Calculated properties

Crystal  Space group  System  Method  Result
Ti4VSe8  C2/m  -  PET-OMat-S (machine-learned potential)  bulk modulus B 53 GPa
RbIBr2  R-3m  +1.2% uniaxial strain along [0001]  LDA  theoretical band gap 1.76 eV
InNi₂  Pnma  -  r2SCAN  cell parameter a 5.303 angstrom; unit cell dimension b 3.927 angstrom; c-axis length 7.796 angstrom; volumetric mass density 9.498 g cm⁻³; mean NN distance 2.553 angstrom; shortest center-to-vertex distance in the In coordination polyhedron 2.548 angstrom
BaAu2AlSn  P4/nmm  at 2 GPa  PBEsol  V/N 23.2 Å^3/atom